Calculated properties

formula; space group; system; theory; remark; result; experiment
Bi2O2Se; No. 139; neutral missing Bi atom (V_Bi), simulation box of 25 atoms; LDA; doubtful: the moment doesn't fit the electron count, so bands are partly filled on this k-mesh; "total magnetization of the cell 1.44 Bohr magnetons; highest spin moment of any atom 0.270 Bohr magnetons"; -
SnSi5C6; No. 156; Ga replacing Sn (Ga_Sn), substituted fraction x = 1/4; SevenNet-l3i5 (machine-learned potential); -; energy of substitution -1.52 eV; -
SrZrPd2Sb2; R3m; neutral Zr vacancy, 24-atom cell; r²SCAN; -; calculated E_gap (HOMO-LUMO) 0.000 eV; -
InGa5P2As4; No. 6; neutral missing As atom (V_As) (site 1 of 4), 24-atom supercell, elemental reference states; PBEsol; -; E_f 2.53 eV; -
(001)-oriented W2Re surface; No. 69; t_film = 13.3 Å; PBE; doubtful: it includes the strain energy of another functional's geometry; surface energy γ 3.30 J m-2; -
ordered Ba0.5Ca0.5GeO3; No. 123; -; PBEsol; -; volume 11.3 A^3/atom; -
(11-20)-oriented rhombohedral Bi surface; -; t_film = 13.7 Å; LDA; -; electron work function 4.31 eV; Bi (R-3m): work function = 4.22 eV (photoelectric)
LiCaN; No. 62; neutral missing Ca atom (V_Ca), 24-atom supercell, elemental reference states; PBEsol; -; E_f 4.40 eV; -
In2CN; R-3m; neutral N vacancy, 28-atom cell; PBE+D3(BJ); -; DOS within ~0.4 eV of E_F 0.365 states/eV per atom; -
ordered Mg2Si0.5Ge0.5; No. 166; Li replacing Mg (Li_Mg) (next to 1 Ge and 3 Si), 6.25% Li doping, in-plane biaxial strain of +1.6%, (0001) orientation (pseudocubic {111}); PBE; -; "cell parameter a 4.590 angstrom; cell length c 21.82 angstrom; average distance from the dopant site to its 4 nearest neighbors 2.794 angstrom; ΔV/V (per-atom volumes) -0.624 %"; -
ScSbSe2Te; No. 160; sheet, 3-layer-thick film; PBE+D3(BJ); -; "mean distance to the closest neighbouring atom 2.798 angstrom; thickness d from the bottommost to the topmost atom 25.98 angstrom; mean spacing of neighbouring layers 9.598 angstrom"; -
Al4Zr2C5; No. 166; neutral missing C atom (V_C) (next to 3 Al and 3 Zr), simulation box of 44 atoms; PBEsol; -; "mean outward NN displacement Δr around the defect 0.100 angstrom; maximum host-atom displacement Δr_max 0.141 angstrom"; -
nickeline (NiAs); No. 194; (11-20) facet, t_film = 3.6 Å; vdW-DF-cx; doubtful: it includes the strain energy of another functional's geometry; surface energy γ 0.93 J m-2; -
Ga6P5As; No. 156; Ge replacing P (Ge_P) (site 5 of 5), Ge doping level: 5%; HSE06; doubtful; "total magnetization of the cell 0.000 Bohr magnetons; highest spin moment of any atom 0.000 Bohr magnetons"; -
GeBi2Te4; R3m; -; r²SCAN; doubtful; m_e* 0.14 m0; -
Au; Fm-3m; (111) surface, 7.1 Å film; MS2; -; electron work function 5.28 eV; work function = 5.3 eV (single crystal, (111) face)
VNbO4; No. 4; neutral missing O atom (Va_O) (site 3 of 4), simulation box of 36 atoms; PBEsol; -; "mean outward NN displacement Δr around the defect 0.231 angstrom; maximum host-atom displacement Δr_max 0.337 angstrom"; -
Nb; Im-3m; -; PBE; -; DOS within ~0.4 eV of E_F 1.345 states/eV per atom; -
PdNiTe4; C2/m; -; SevenNet-l3i5 (machine-learned potential); -; "VRH shear modulus G 15.71 GPa; E_VRH 42.43 GPa"; -
Be5O4S; R3m; -; HSE06; -; "calculated widest DOS gap near the Fermi level E_F 1.823 eV; calculated E_gap (HOMO-LUMO) 1.823 eV"; -
ordered AsSbSe1.5Te1.5; No. 8; neutral As antisite on the Sb site (As_Sb) (site 1 of 2), simulation box of 30 atoms; PBE+D3(BJ); -; "calculated widest DOS gap near the Fermi level E_F 0.291 eV; calculated E_gap (HOMO-LUMO) 0.291 eV"; -
SiC; No. 187; -; GFN1-xTB (tight binding); -; "calculated widest DOS gap near the Fermi level E_F 2.246 eV; calculated E_gap (HOMO-LUMO) 2.246 eV"; SiC (4H, P63mc): band gap = 3.23 eV (approximate)
Al3SbAs2; No. 156; -; PBE+D3(BJ); -; calculated bandgap energy 0.74 eV; -
CdI2-type TiTe2; -; neutral H at an interstitial site (H_i), Te-rich case, periodic cell with 27 atoms; PET-OMat-S (machine-learned potential); doubtful: it includes the strain energy of another functional's geometry; E_f 0.55 eV; -